Within BEEF-vdW, HfWSe2Te2 [P-6m2] is found to have a heat of formation of -0.4 eV per atom.

PdTeO4 [C2/c] was studied in GGA-PBEsol, where its heat of formation equals -0.6 eV per atom.